Within r2SCAN+rVV10, face-centered cubic Au(110) grown on rhombohedral Al2O3(0001), fit 3 is found to have a shortest distance across the interface of 2.36 Å and an interfacial dipole energy of 0.241 eV.
Within r2SCAN+rVV10, fcc Ni(100) grown on cubic NaF(100) is found to have a shortest distance across the interface of 2.05 Å and an interfacial dipole energy of 1.62 eV.